Calculated properties

- Zr₄C₂SbP [P6̄m2]: r2SCAN density of states within about 0.2 eV of the Fermi level 0.479 states/eV per atom